First-principles data

β-NaFeO2-type zinc germanium dinitride by a fit to the RPA's screening (on r²SCAN's bands) → range-separation parameter 1.42 Å⁻¹
beryllium silicon nitride (BeSiN$_{2}$) (space group #112) by a fit to the RPA's screening (on r²SCAN's bands) → range-separation parameter 1.50 Å⁻¹
CuAl$_{2}$Si$_{2}$As$_{5}$ (space group #1) by a fit to the RPA's screening (on r²SCAN's bands) → range-separation parameter 1.20 Å⁻¹
Tl$_{5}$IBr$_{8}$ (space group #82) by a fit to the RPA's screening (on r²SCAN's bands) → range-separation parameter 1.14 Å⁻¹
Ba$_{3}$PbS$_{4}$ (space group #221) by a fit to the RPA's screening (on r²SCAN's bands) → range-separation parameter 1.19 Å⁻¹
LiAl$_{3}$SiAs$_{2}$ (space group #156) by a fit to the RPA's screening (on r²SCAN's bands) → range-separation parameter 1.17 Å⁻¹
Sr2PH (space group P21/c) by a fit to the RPA's screening (on r²SCAN's bands) → range-separation parameter 1.19 Å⁻¹
AgAlBe2Te4 (space group No. 82) by a fit to the RPA's screening (on r²SCAN's bands) → range-separation parameter 1.19 Å⁻¹
ZnAlAsSe (space group #160) by a fit to the RPA's screening (on r²SCAN's bands) → range-separation parameter 1.20 Å⁻¹
Y$_{3}$ScO$_{6}$ (space group #206) by a fit to the RPA's screening (on r²SCAN's bands) → range-separation parameter 1.38 Å⁻¹
zircon-type hafnium(IV) silicate by a fit to the RPA's screening (on r²SCAN's bands) → range-separation parameter 1.48 Å⁻¹
Zn$_{8}$(NH$_{2}$)$_{8}$ClF$_{7}$ (space group #1) by a fit to the RPA's screening (on r²SCAN's bands) → range-separation parameter 1.26 Å⁻¹
VBO$_{4}$ (space group #82) by a fit to the RPA's screening (on r²SCAN's bands) → range-separation parameter 1.25 Å⁻¹
Zn2PN3 (space group Cmc21) by a fit to the RPA's screening (on r²SCAN's bands) → range-separation parameter 1.48 Å⁻¹
BeSiO$_{3}$ (space group #21) by a fit to the RPA's screening (on r²SCAN's bands) → range-separation parameter 1.50 Å⁻¹
copper antimony disulphide (CuSbS$_{2}$) (space group #15) by a fit to the RPA's screening (on r²SCAN's bands) → range-separation parameter 1.27 Å⁻¹
AlBN$_{2}$ (space group #3) by a fit to the RPA's screening (on r²SCAN's bands) → range-separation parameter 1.41 Å⁻¹
NaCuMgSiS$_{4}$ (space group #7) by a fit to the RPA's screening (on r²SCAN's bands) → range-separation parameter 1.22 Å⁻¹
SrThAs$_{2}$ (space group #166) by a fit to the RPA's screening (on r²SCAN's bands) → range-separation parameter 1.23 Å⁻¹
AgBiO$_{2}$ (space group #11) by a fit to the RPA's screening (on r²SCAN's bands) → range-separation parameter 1.29 Å⁻¹
Cs$_{8}$Zn$_{3}$BeTi$_{4}$O$_{16}$ (space group #5) by a fit to the RPA's screening (on r²SCAN's bands) → range-separation parameter 1.31 Å⁻¹
Li$_{2}$MgSe$_{2}$ (space group #160) by a fit to the RPA's screening (on r²SCAN's bands) → range-separation parameter 1.16 Å⁻¹
Rb$_{3}$Ca$_{2}$VMo$_{2}$O$_{12}$ (space group #15) by a fit to the RPA's screening (on r²SCAN's bands) → range-separation parameter 1.32 Å⁻¹
BaPbSi (space group Pmn21) by a fit to the RPA's screening (on r²SCAN's bands) → range-separation parameter 1.11 Å⁻¹
K$_{2}$TaSbO$_{6}$ (space group #146) by a fit to the RPA's screening (on r²SCAN's bands) → range-separation parameter 1.35 Å⁻¹
antimonic sulfide (Sb$_{2}$S$_{5}$) (space group #40) by a fit to the RPA's screening (on r²SCAN's bands) → range-separation parameter 1.20 Å⁻¹
HgAsP (space group #160) by a fit to the RPA's screening (on r²SCAN's bands) → range-separation parameter 1.21 Å⁻¹
Ge$_{3}$P$_{4}$ (space group #215) by a fit to the RPA's screening (on r²SCAN's bands) → range-separation parameter 1.26 Å⁻¹
CsSc$_{2}$TaO$_{6}$ (space group #148) by a fit to the RPA's screening (on r²SCAN's bands) → range-separation parameter 1.28 Å⁻¹
LaMg$_{2}$NbN$_{4}$ (space group #152) by a fit to the RPA's screening (on r²SCAN's bands) → range-separation parameter 1.33 Å⁻¹
SrPb$_{4}$Te$_{5}$ (space group #71) by a fit to the RPA's screening (on r²SCAN's bands) → range-separation parameter 1.13 Å⁻¹
GaAl3Sb4 (space group I-42m) by a fit to the RPA's screening (on r²SCAN's bands) → range-separation parameter 1.13 Å⁻¹